DFT (r2SCAN) run on Co2AlSi (Fm-3m), neutral Si-on-Co antisite, 32-atom cell, from the pure elements finished: formation energy = 3.1 eV